First-principles data

Task: estimate the DFT (r2SCAN) result for a near-interfacial O vacancy in the am-Al₂O₃/ZnO(112̄0) heterostructure (5.5 Å into the ZnO from interface 1, total charge +2, reaction: H in the O vacancy + H on a nearby anion → the vacancy + H2) (remark: one path at one site in one model; the reactants have a lower arrangement; only H's modes are counted; not checked against measurements).
Answer: zero-point correction to the forward barrier (with hydrogen) -0.135 eV, zero-point correction to the forward barrier (with deuterium) -0.095 eV, zero-point correction to the reverse barrier (with hydrogen) -0.013 eV, zero-point correction to the reverse barrier (with deuterium) -0.010 eV, zero-point correction to the reaction energy (with hydrogen) -0.122 eV and zero-point correction to the reaction energy (with deuterium) -0.086 eV

Task: estimate the DFT (r2SCAN) result for a regular Ge-O bond near the interface of GeO2 on Ge(001) (1.4 Å into the amorphous GeO2 from interface 1, total charge 0, reaction: Ge-O + H2 → Ge-H + H-O) (remark: one path at one site in one model; may include a change elsewhere in the stack; only H's modes are counted; not checked against measurements).
Answer: zero-point correction to the forward barrier (with hydrogen) 0.013 eV, zero-point correction to the forward barrier (with deuterium) 0.009 eV, zero-point correction to the reverse barrier (with hydrogen) -0.159 eV, zero-point correction to the reverse barrier (with deuterium) -0.113 eV, zero-point correction to the reaction energy (with hydrogen) 0.172 eV and zero-point correction to the reaction energy (with deuterium) 0.122 eV

Q: What does DFT (r2SCAN) give for a near-interface O vacancy in a-SiO₂/β-Ga₂O₃(2̄01) (2.9 Å into the β-Ga2O3 from interface 1, total charge +2, reaction: H in the O vacancy + H on a nearby anion → the vacancy + H2) (remark: one path at one site in one model; only H's modes are counted; not checked against measurements)?
A: The zero-point correction to the forward barrier (with hydrogen) is -0.128 eV, the zero-point correction to the forward barrier (with deuterium) is -0.091 eV, the zero-point correction to the reverse barrier (with hydrogen) is -0.027 eV, the zero-point correction to the reverse barrier (with deuterium) is -0.019 eV, the zero-point correction to the reaction energy (with hydrogen) is -0.101 eV and the zero-point correction to the reaction energy (with deuterium) is -0.072 eV.

Task: estimate the DFT (r2SCAN) result for the oxygen vacancy near the interface between nitrided SiO₂ and the polar faces of 4H-SiC (2.3 Å into the amorphous SiO2 from interface 1, the Si face, (0001), of 4H-SiC against nitrided SiO2, total charge +1, reaction: Si-H-Si → Si-Si + H on a nearby anion) (remark: one path at one site in one model; a higher saddle may be missing; the products have a lower arrangement; only H's modes are counted; not checked against measurements).
Answer: zero-point correction to the forward barrier (with hydrogen) -0.066 eV, zero-point correction to the forward barrier (with deuterium) -0.047 eV, zero-point correction to the reverse barrier (with hydrogen) -0.131 eV, zero-point correction to the reverse barrier (with deuterium) -0.092 eV, zero-point correction to the reaction energy (with hydrogen) 0.065 eV and zero-point correction to the reaction energy (with deuterium) 0.046 eV

Task: estimate the DFT (r2SCAN) result for an N vacancy near the interface of Al₀.₂₅Ga₀.₇₅N strained in-plane to the GaN(0001) lattice (1.6 Å into the GaN from interface 1, the Ga face, (0001), of GaN against Al0.25Ga0.75N, total charge +2, reaction: H in the N vacancy → the vacancy + H on a nearby anion) (remark: one path at one site in one model; only H's modes are counted; not checked against measurements).
Answer: zero-point correction to the forward barrier (with hydrogen) 0.012 eV, zero-point correction to the forward barrier (with deuterium) 0.008 eV, zero-point correction to the reverse barrier (with hydrogen) -0.157 eV, zero-point correction to the reverse barrier (with deuterium) -0.111 eV, zero-point correction to the reaction energy (with hydrogen) 0.168 eV and zero-point correction to the reaction energy (with deuterium) 0.119 eV

Task: estimate the DFT (r2SCAN) result for a Si dangling bond (backed by two Si and one O) near the interface of Al2O3 on Si(001) (0.6 Å into the Si from interface 1, the upper (001) face of Si against Al2O3, total charge 0, reaction: Si-H → bare Si + H on a nearby anion) (remark: one path at one site in one model; the products have a lower arrangement; only H's modes are counted; the same calculation in HSE06 missed its lab check).
Answer: zero-point correction to the forward barrier (with hydrogen) -0.072 eV, zero-point correction to the forward barrier (with deuterium) -0.051 eV, zero-point correction to the reverse barrier (with hydrogen) -0.146 eV, zero-point correction to the reverse barrier (with deuterium) -0.104 eV, zero-point correction to the reaction energy (with hydrogen) 0.074 eV and zero-point correction to the reaction energy (with deuterium) 0.053 eV

Task: estimate the DFT (r2SCAN) result for a near-interface O vacancy in a-Al₂O₃/β-Ga₂O₃(2̄01) (6.0 Å into the β-Ga2O3 from interface 1, total charge +2, reaction: H in the O vacancy + H on a nearby anion → the vacancy + H2) (remark: one path at one site in one model; only H's modes are counted; not checked against measurements).
Answer: zero-point correction to the forward barrier (with hydrogen) -0.120 eV, zero-point correction to the forward barrier (with deuterium) -0.085 eV, zero-point correction to the reverse barrier (with hydrogen) -0.025 eV, zero-point correction to the reverse barrier (with deuterium) -0.018 eV, zero-point correction to the reaction energy (with hydrogen) -0.095 eV and zero-point correction to the reaction energy (with deuterium) -0.067 eV

Q: What does rev-vdW-DF2 give for the reaction Ti(N(CH3)2)3(Cp)* → Ti(cyclo[CCHCHCHCH])(N(CH3)2)3* + H* on N/Ti-terminated TiN(100)?
A: The zero-point correction to the forward barrier is -0.19 eV.

Q: What does DFT (r2SCAN) give for an In dangling bond on an In atom backed by two As and two O, near the interface of Al₂O₃ with In-terminated InAs(001) (1.0 Å into the InAs from interface 1, the upper cation-terminated (001) face of InAs against Al2O3, total charge +1, reaction: In-H → bare In + H in a nearby bond) (remark: one path at one site in one model; the bonds that change differ from those named; may include a change elsewhere in the stack; only H's modes are counted, with one too many at the saddle; not checked against measurements)?
A: The zero-point correction to the forward barrier (with hydrogen) is -0.027 eV, the zero-point correction to the forward barrier (with deuterium) is -0.019 eV, the zero-point correction to the reverse barrier (with hydrogen) is -0.019 eV, the zero-point correction to the reverse barrier (with deuterium) is -0.014 eV, the zero-point correction to the reaction energy (with hydrogen) is -0.008 eV and the zero-point correction to the reaction energy (with deuterium) is -0.005 eV.

Q: What does DFT (r2SCAN) give for an N dangling bond with three Ga back bonds close to the interface of Al₂O₃ on (0001) GaN (1.0 Å into the GaN from interface 2, the N face, (000-1), of GaN against Al2O3, total charge 0, reaction: N-H → bare N + H on a nearby anion) (remark: one path at one site in one model; only H's modes are counted; not checked against measurements)?
A: The zero-point correction to the forward barrier (with hydrogen) is -0.154 eV, the zero-point correction to the forward barrier (with deuterium) is -0.109 eV, the zero-point correction to the reverse barrier (with hydrogen) is -0.133 eV, the zero-point correction to the reverse barrier (with deuterium) is -0.094 eV, the zero-point correction to the reaction energy (with hydrogen) is -0.021 eV and the zero-point correction to the reaction energy (with deuterium) is -0.015 eV.

Q: What does DFT (r2SCAN) give for a Si dangling bond (backed by one Ge, one O and one Si) near the interface of HfO2/SiO2 on Si0.5Ge0.5(001) strained to Si (0.7 Å into the Si0.5Ge0.5 from interface 1, the upper (001) face of Si0.5Ge0.5 against SiO2, total charge 0, reaction: Si• + HCl → Si-Cl + H) (remark: one path at one site in one model; the released atom ends up bonded, not free; more than one step, with one saddle converged; only H's modes are counted, with one too many at the saddle; not checked against measurements)?
A: The zero-point correction to the forward barrier (with hydrogen) is -0.084 eV, the zero-point correction to the forward barrier (with deuterium) is -0.059 eV, the zero-point correction to the reverse barrier (with hydrogen) is -0.048 eV, the zero-point correction to the reverse barrier (with deuterium) is -0.034 eV, the zero-point correction to the reaction energy (with hydrogen) is -0.036 eV and the zero-point correction to the reaction energy (with deuterium) is -0.025 eV.

Q: What does DFT (r2SCAN) give for a threefold-coordinated N with a dangling bond (bonded to two Al and one Ga) near SiO₂/Al₀.₂₅Ga₀.₇₅N interfaces on polar Al₀.₂₅Ga₀.₇₅N faces (0.8 Å into the Al0.25Ga0.75N from interface 2, the N face, (000-1), of Al0.25Ga0.75N against SiO2, total charge 0, reaction: N-H → bare N + H on a nearby anion) (remark: one path at one site in one model; the end is hardly a minimum; only H's modes are counted, with one too many at the saddle; not checked against measurements)?
A: The zero-point correction to the forward barrier (with hydrogen) is -0.057 eV, the zero-point correction to the forward barrier (with deuterium) is -0.040 eV, the zero-point correction to the reverse barrier (with hydrogen) is -0.040 eV, the zero-point correction to the reverse barrier (with deuterium) is -0.028 eV, the zero-point correction to the reaction energy (with hydrogen) is -0.017 eV and the zero-point correction to the reaction energy (with deuterium) is -0.012 eV.

Task: estimate the DFT (r2SCAN) result for a normal Si-O bond in the near-interface region of SiO₂ on Si-strained Si₀.₅Ge₀.₅(001) (0.8 Å into the amorphous SiO2 from interface 1, total charge 0, reaction: among the atoms of Si-O + H2O, a step that breaks O-H and forms Si-O, Si-O and O-H) (remark: one path at one site in one model; a more direct path may be much lower; only H's modes are counted, with one too many at the saddle; not checked against measurements).
Answer: zero-point correction to the forward barrier (with hydrogen) -0.064 eV, zero-point correction to the forward barrier (with deuterium) -0.045 eV, zero-point correction to the reverse barrier (with hydrogen) -0.058 eV, zero-point correction to the reverse barrier (with deuterium) -0.041 eV, zero-point correction to the reaction energy (with hydrogen) -0.006 eV and zero-point correction to the reaction energy (with deuterium) -0.004 eV

Q: What does DFT (r2SCAN) give for an O vacancy near the interface of monoclinic ZrO2(001) on amorphous SiO2 (0.2 Å into the monoclinic ZrO2 from interface 1, total charge 0, reaction: the O vacancy + H2 → 2 H on its cations) (remark: one path at one site in one model; only H's modes are counted; not checked against measurements)?
A: The zero-point correction to the forward barrier (with hydrogen) is 0.055 eV, the zero-point correction to the forward barrier (with deuterium) is 0.039 eV, the zero-point correction to the reverse barrier (with hydrogen) is -0.056 eV, the zero-point correction to the reverse barrier (with deuterium) is -0.040 eV, the zero-point correction to the reaction energy (with hydrogen) is 0.111 eV and the zero-point correction to the reaction energy (with deuterium) is 0.078 eV.

Task: estimate the DFT (r2SCAN) result for a Si dangling bond (backed by three Si) near the interface of HfO2 on Si(001) (0.7 Å into the Si from interface 2, the lower (001) face of Si against HfO2, total charge 0, reaction: Si-H + HF → Si-F + H2) (remark: one path at one site in one model; only H's modes are counted, with one too many at the saddle; not checked against measurements).
Answer: zero-point correction to the forward barrier (with hydrogen) -0.099 eV, zero-point correction to the forward barrier (with deuterium) -0.070 eV, zero-point correction to the reverse barrier (with hydrogen) 0.034 eV, zero-point correction to the reverse barrier (with deuterium) 0.024 eV, zero-point correction to the reaction energy (with hydrogen) -0.133 eV and zero-point correction to the reaction energy (with deuterium) -0.094 eV

Q: What does DFT (r2SCAN) give for threefold-coordinated Ge atom bonded to two Ge and one O, close to the HfO₂/Ge(001) interface (0.4 Å into the Ge from interface 2, the lower (001) face of Ge against HfO2, total charge 0, reaction: Ge-H → bare Ge + H in a nearby bond) (remark: one path at one site in one model; only H's modes are counted; not checked against measurements)?
A: The zero-point correction to the forward barrier (with hydrogen) is -0.066 eV, the zero-point correction to the forward barrier (with deuterium) is -0.046 eV, the zero-point correction to the reverse barrier (with hydrogen) is -0.046 eV, the zero-point correction to the reverse barrier (with deuterium) is -0.032 eV, the zero-point correction to the reaction energy (with hydrogen) is -0.020 eV and the zero-point correction to the reaction energy (with deuterium) is -0.014 eV.

Q: What does DFT (r2SCAN) give for a Si dangling bond (Si_2O≡Si•) near the interface of the HfO₂/SiO₂ stack with Si(001) (model 2) (0.5 Å into the Si from interface 1, the upper (001) face of Si against SiO2, total charge 0, reaction: Si• + HF → Si-F + H) (remark: one path at one site in one model; the released atom ends up bonded, not free; the reactants have a lower arrangement; only H's modes are counted, with one too many at the saddle; not checked against measurements)?
A: The zero-point correction to the forward barrier (with hydrogen) is -0.117 eV, the zero-point correction to the forward barrier (with deuterium) is -0.083 eV, the zero-point correction to the reverse barrier (with hydrogen) is -0.044 eV, the zero-point correction to the reverse barrier (with deuterium) is -0.031 eV, the zero-point correction to the reaction energy (with hydrogen) is -0.073 eV and the zero-point correction to the reaction energy (with deuterium) is -0.052 eV.